RPBE gives V substituting for Zn in Cd2ZnSTe2 (P3m1) (1 in 4) (remark: doubtful: the moment doesn't fit the electron count, so bands are partly filled on this k-mesh) a total spin moment per cell of 2.889 Bohr magnetons and a largest single-site spin moment (m_max) of 2.635 Bohr magnetons. r²SCAN+rVV10 predicts that arsenic at the sulfur position (site 3 of 3) in ordered SnS1.5Se0.5 (#156) (1-in-12 replacement) (remark: doubtful) has a total spin moment per cell of 0.111 Bohr magnetons and a largest single-site spin moment (m_max) of 0.030 Bohr magnetons. HSE06+D3(BJ) predicts that germanium at the indium position in a sheet of InSe (1-in-24 replacement) (remark: doubtful) has a total spin moment per cell of 1 Bohr magnetons. BLYP gives chlorine at the sulfur position (site 1 of 4) in ZrSn3S4Se4 (#156) (1-in-12 replacement) (remark: doubtful) a total spin moment per cell of 0.362 Bohr magnetons and a largest single-site spin moment (m_max) of 0.029 Bohr magnetons. HSEsol gives Ge substituting for Al in wurtzite AlN (P63mc) (under +2.4% of biaxial strain in the (0001) plane, 1 in 36) (remark: doubtful) a total spin moment per cell of 1 Bohr magnetons. rSCAN gives a neutral Si vacancy in MgSiO3 (R3c) (40-atom cell) a total spin moment per cell of 4 Bohr magnetons and a largest single-site spin moment (m_max) of 0.462 Bohr magnetons. DFT-r2SCAN predicts that S substituting for N (next to 2 Mg and 3 Ti) in MgTiN2 (Pnma) (1 in 16) (remark: doubtful) has a total spin moment per cell of 0.270 Bohr magnetons and a largest single-site spin moment (m_max) of 0.056 Bohr magnetons. DFT-PBEsol gives Zr substituting for Y in M-YTaO4 (C2/c) (1 in 4) (remark: doubtful: the moment doesn't fit the electron count, so bands are partly filled on this k-mesh) a total spin moment per cell of 0.699 Bohr magnetons and a largest single-site spin moment (m_max) of 0.248 Bohr magnetons. PBEsol+D3(BJ) predicts that germanium at the aluminum position (site 1 of 2) in hexagonal tungsten bronze-type AlF3 (1-in-6 replacement) has a total spin moment per cell of 1 Bohr magnetons and a largest single-site spin moment (m_max) of 0.394 Bohr magnetons. DFT-PBEsol predicts that a neutral indium-site vacancy (site 3 of 5) in In5AlN6 (#156) (supercell size: 36 atoms) has a total spin moment per cell of 2.963 Bohr magnetons and a largest single-site spin moment (m_max) of 0.477 Bohr magnetons. DFT-r2SCAN gives oxygen at the fluorine position (site 3 of 3) in ordered Cd0.25Mg0.75F2 (#12) (6.25% O doping) a total spin moment per cell of 1 Bohr magnetons. DFT-PBEsol predicts that chromium at the tin position in cubic SnO2 (#205) (1-in-8 replacement) has a total spin moment per cell of 2 Bohr magnetons and a largest single-site spin moment (m_max) of 2.029 Bohr magnetons.